{"formula": "Pt₅Ni", "sg": "P4/mmm", "xc": "DFT-r2SCAN", "remark": "doubtful", "volume [Å³/atom]": 14.6}
{"formula": "BaMgAu₂V₂O₈", "sg": "P3̄", "xc": "DFT (LDA)", "volume [Å³/atom]": 13.0}
{"formula": "MoCu₃Al₂", "sg": "P4/mmm", "xc": "DFT-HSE06", "volume [Å³/atom]": 13.2}
{"formula": "Ta₄Pd₅Pt", "sg": "Cmmm", "xc": "MACE-MPA-0 (machine-learned potential)", "volume [Å³/atom]": 16.3}